Computed values

TM run on CoAg (P3m1) finished: magnetic moment = 0.9 μB per atom